DFT results

With r²SCAN, we obtain for a rhombohedral Co<sub>2</sub>Pt<sub>2</sub>Ni<sub>3</sub>(11-20) slab [R3m] (6.5 Å thick layer) an E<sub>surf</sub> of 2.1 J m⁻².